Calculated properties

Al5ScN6 (space group P-4m2, tetragonal) | HSE | calculated minimum direct band gap 3.980 eV
ordered Sn0.25Ge0.125Si0.625 (space group P-42m, tetragonal) | HSE | calculated minimum direct band gap 0.872 eV | directionally averaged hole effective mass (harmonic mean) 0.162 m_e | Voigt–Reuss–Hill shear modulus 52.28 GPa | VRH-averaged elastic modulus E 127.7 GPa | elastic stiffness constant C11 127.9 GPa | elastic stiffness constant C12 49.94 GPa
Zn3SSe2 (space group I-4m2, tetragonal), +0.8% biaxial strain in the (001) plane | HSE | calculated minimum direct band gap 2.654 eV
TiCu2Ag2Te4 (space group I-42m, tetragonal), +1.5% biaxial strain in the (001) plane | r²SCAN | calculated minimum direct band gap 1.236 eV